Calculations on Hf2N [I4_1/amd] (uniaxial [110] strain of +2.4%) with r²SCAN yield a mean transverse strain of -0.756 %.

Calculations on Au2Ba2BiLuTe6 [C2/m] with GGA-PBEsol yield a mean distance from the Bi site to its 6 nearest neighbours of 3.113 Å.

With r²SCANh, we obtain for KCO2H [Cmcm] a reflectance at 589 nm of 4.227 %, a refractive index at 589 nm of 1.518, an extinction coefficient at 589 nm of 0.000, a refractive index at 193 nm of 1.764 and an extinction coefficient at 193 nm of 0.008.

With BLYP, we obtain for HfIr [P4/mmm] an elastic constant C44 of 50.54 GPa.

With HSE, we obtain for Ti3Sn [Cmcm] (-3% biaxial strain in the (001) plane) a computed band gap of 0.00 eV.

With GGA-PBEsol, we obtain for As2CaCu2Sr [P-3m1] (uniaxial [0001] strain of -1.5%) a density of states within about 0.2 eV of the Fermi level of 0.099 states/eV per atom, an energy relative to the unstrained cell of 1.314 meV/atom and a uniaxial stress, positive in tension of -1.112 GPa.

With r²SCAN, we obtain for In2Mg3Ru2 [R-3m] a density of 6.647 g/cm³, a mean distance to the nearest neighbour of 2.750 Å, a lattice constant a of 4.589 Å, a lattice constant c of 20.74 Å and a mean distance from the Ru site to its 11 nearest neighbours of 2.892 Å.

With OFR2, we obtain for AlCo2Si [Fm-3m] (ferromagnetic (110) sheets with alternating magnetization) a density of states within about 0.4 eV of the Fermi level of 0.729 states/eV per atom, a largest spin moment on one atom of 0.142 μB and an energy relative to the ferromagnetic start of 81.57 meV per Co atom.

With M06-SX, we obtain for Mo3Se2SnTe6 [P3m1] a density of states within about 0.4 eV of the Fermi level of 0.139 states/eV per atom.

With revTPSS, we obtain for CdHgSSe [I-4m2] (remark: doubtful: it includes the strain energy of another functional's geometry) a formation energy of -0.33 eV per atom.

Calculations on AsLa4PTe2 [Pmm2] (under biaxial strain of -3% in the (001) plane) with PET-MAD-S 1.6 (machine-learned potential) yield an energy relative to the unstrained cell of 19.67 meV/atom and a mean in-plane stress, positive in tension of -3.565 GPa.

With GGA-PBEsol, we obtain for HfZr2MoN4 [C2] a formation energy of -1.51 eV per atom.

With mBJ, we obtain for β-Si2W (uniaxial [1-100] strain of -0.8%) (remark: doubtful: the gap is so narrow that the bands may be crossed or inverted) a computed band gap of 0.12 eV. Measurements on Si2W (hexagonal, P6222) find a band gap of 0.4 eV (film, from temperature dependence of resistivity, resistivity versus temperature).

With HSE, we obtain for AgCd2GaS4 [Pmn21] (-4.5% biaxial strain in the (001) plane, other dimensions held) a computed band gap of 2.36 eV. Experiment gives unstrained AgCd2GaS4 (orthorhombic, Pmn21) an optical gap of 2.15 eV (300 K).

Calculations on Ba4SbTe2Cl [I4/mmm] with HSE yield a computed smallest direct gap of 1.240 eV.

With r²SCAN, we obtain for AgAu [Pm-3m] a computed band gap of 0.00 eV.